Simulation summary

InNaO2 (R-3m, no. 166), -0.8% uniaxial strain parallel to [1-100] | DFT (r2SCAN) | cell volume per atom 12 Å³/atom
AgSn2Sb (P4/mmm) | BEEF-vdW | cell volume per atom 28 Å³/atom
CTe2 (Pa-3, no. 205) | r2SCAN+rVV10 | cell volume per atom 20 Å³/atom
CsRb3P2Cl10 (Pmm2) | DFT (PBEsol) | cell volume per atom 30 Å³/atom